Calculated properties

According to GGA-PBEsol, Hf₀.₅Zr₀.₅O₂:Al,F (P21/c monoclinic) with 12.5% cation-site Al and 6.25% anion-site F (0 GPa, Hf₁₄Zr₁₄Al₄O₆₀F₄ quasirandom supercell, single configuration) (remark: not checked against measurements) has a shortest edge of the pseudocubic cell of 5.074 Å, a middle edge of the pseudocubic cell of 5.114 Å and a longest edge of the pseudocubic cell of 5.317 Å.
According to GGA-PBEsol, t-phase (P42/nmc) HfO₂ with Y dopants on 6.25% of cation sites and both compensating (1.56%) and uncompensated (3.12%) vacancies on the O sublattice (0 GPa, Hf₃₀Y₂O₆₁ quasirandom supercell, single configuration) (remark: not checked against measurements) has a shortest edge of the pseudocubic cell of 5.063 Å, a middle edge of the pseudocubic cell of 5.063 Å and a longest edge of the pseudocubic cell of 5.143 Å.
According to GGA-PBEsol, La/Sc co-doped o-HfO₂ (nonpolar Pbcn, 3.12 cation% La, 3.12 cation% Sc, 1.56% of O sites vacant for charge compensation) (0 GPa, Hf₃₀LaScO₆₃ quasirandom supercell, single configuration) (remark: not checked against measurements) has a shortest edge of the pseudocubic cell of 4.945 Å, a middle edge of the pseudocubic cell of 5.196 Å and a longest edge of the pseudocubic cell of 5.654 Å.
According to GGA-PBEsol, monoclinic (P21/c) Hf0.5Zr0.5O2 with Ce on 3.12% of the cation sites (stress-free, one quasi-random Zr16Hf15CeO64 cell) has a shortest edge of the pseudocubic cell of 5.127 Å, a middle edge of the pseudocubic cell of 5.205 Å and a longest edge of the pseudocubic cell of 5.295 Å.
At the HSE level, Ce-doped monoclinic ZrO₂ (P21/c) with 12.5% of cation sites substituted (0 GPa, Zr₂₈Ce₄O₆₄ quasirandom supercell, single configuration) (remark: not checked against measurements) shows a shortest edge of the pseudocubic cell of 5.208 Å, a middle edge of the pseudocubic cell of 5.219 Å and a longest edge of the pseudocubic cell of 5.384 Å.
According to r2SCAN+rVV10, Si-doped monoclinic Hf₀.₅Zr₀.₅O₂ (P21/c) with 6.25% of cation sites substituted (lattice-matched to the polar phase's (111) plane under -3% biaxial strain, own minimum-energy orientation, cation disorder from a single Hf₁₅Zr₁₅Si₂O₆₄ SQS) (remark: not checked against measurements; the monoclinic phase is strongly distorted) has a shortest edge of the pseudocubic cell of 5.006 Å, a middle edge of the pseudocubic cell of 5.128 Å and a longest edge of the pseudocubic cell of 5.336 Å.
At the r²SCAN level, the antipolar Pbca phase of HfO₂ with 6.25% of the cations replaced by La, another 6.25% by Sc and 3.12% of the O atoms removed for charge compensation (0 GPa, Hf₂₈La₂Sc₂O₆₂ quasirandom supercell, single configuration) (remark: not checked against measurements) shows a shortest edge of the pseudocubic cell of 5.026 Å, a middle edge of the pseudocubic cell of 5.118 Å and a longest edge of the pseudocubic cell of 5.257 Å.
At the GGA-PBEsol level, tetragonal (P42/nmc) Hf0.5Zr0.5O2 with Yb on 6.25% of the cation sites and compensating vacancies on 1.56% of the O sites (stress-free, one quasi-random Hf15Zr15Yb2O63 cell) (remark: not checked against measurements) shows a shortest edge of the pseudocubic cell of 5.069 Å, a middle edge of the pseudocubic cell of 5.075 Å and a longest edge of the pseudocubic cell of 5.150 Å.
At the GGA-PBEsol level, Ga/Nb co-substituted ZrO₂ (monoclinic, P21/c) with cation fractions of 6.25% and 6.25%, respectively (0 GPa, Zr₂₈Ga₂Nb₂O₆₄ quasirandom supercell, single configuration) (remark: not checked against measurements) shows a shortest edge of the pseudocubic cell of 5.105 Å, a middle edge of the pseudocubic cell of 5.166 Å and a longest edge of the pseudocubic cell of 5.302 Å.
At the DFT-LDA level, P42/nmc-phase HfO₂ whose cation sites are 18.8% Nd and whose O sites are 4.69% vacant, the vacancies compensating the dopant (0 GPa, Hf₂₆Nd₆O₆₁ quasirandom supercell, single configuration) (remark: not checked against measurements; the tetragonal cell is distorted, and is tetragonal only on average; nearer to cubic than to tetragonal) shows a shortest edge of the pseudocubic cell of 5.103 Å, a middle edge of the pseudocubic cell of 5.104 Å and a longest edge of the pseudocubic cell of 5.110 Å.
At the GGA-PBEsol level, Hf₀.₅Zr₀.₅O₂ in the centrosymmetric orthorhombic Pbcn structure with vanadium substituting for 6.25% of the cations and nitrogen for 3.12% of the anions (0 GPa, Hf₁₅Zr₁₅V₂O₆₂N₂ quasirandom supercell, single configuration) (remark: not checked against measurements) shows a shortest edge of the pseudocubic cell of 4.925 Å, a middle edge of the pseudocubic cell of 5.162 Å and a longest edge of the pseudocubic cell of 5.676 Å.
According to GGA-PBEsol, monoclinic (P21/c) Hf0.5Zr0.5O2 with Sc on 6.25% of the cation sites and compensating vacancies on 1.56% of the O sites (clamped to the polar phase's (001) plane at +1% biaxial strain, in its own lowest orientation, one quasi-random Hf15Zr15Sc2O63 cell) (remark: not checked against measurements) has a shortest edge of the pseudocubic cell of 5.084 Å, a middle edge of the pseudocubic cell of 5.239 Å and a longest edge of the pseudocubic cell of 5.285 Å.
According to GGA-PBEsol, Pb-substituted Pbca Hf₀.₅Zr₀.₅O₂ (antipolar orthorhombic), Pb/(all cations) = 6.25%, compensating O vacancy site fraction = 3.12% (0 GPa, Hf₁₅Zr₁₅Pb₂O₆₂ quasirandom supercell, single configuration) (remark: not checked against measurements) has a shortest edge of the pseudocubic cell of 4.994 Å, a middle edge of the pseudocubic cell of 5.101 Å and a longest edge of the pseudocubic cell of 5.261 Å.
According to HSE, tetragonal (P42/nmc) ZrO₂ co-doped with Y on 3.12% and Sc on 3.12% of the cation sites, with compensating vacancies on 1.56% of the O sites (0 GPa, Zr₃₀YScO₆₃ quasirandom supercell, single configuration) (remark: not checked against measurements) has a shortest edge of the pseudocubic cell of 5.083 Å, a middle edge of the pseudocubic cell of 5.083 Å and a longest edge of the pseudocubic cell of 5.184 Å.
At the GGA-PBEsol level, Gd/Sc co-doped o-HfO₂ (nonpolar Pbcn, 6.25 cation% Gd, 6.25 cation% Sc, 3.12% of O sites vacant for charge compensation) (0 GPa, Hf₂₈Gd₂Sc₂O₆₂ quasirandom supercell, single configuration) (remark: not checked against measurements) shows a shortest edge of the pseudocubic cell of 4.987 Å, a middle edge of the pseudocubic cell of 5.201 Å and a longest edge of the pseudocubic cell of 5.631 Å.
According to DFT-LDA, monoclinic ZrO₂, space group P21/c, doped with zinc (3.12% of cation sites) and containing 1.56% compensating oxygen vacancies (lattice-matched to the polar phase's (001) plane under -2% biaxial strain, own minimum-energy orientation, cation disorder from a single Zr₃₁ZnO₆₃ SQS) (remark: not checked against measurements) has a shortest edge of the pseudocubic cell of 4.913 Å, a middle edge of the pseudocubic cell of 5.101 Å and a longest edge of the pseudocubic cell of 5.325 Å.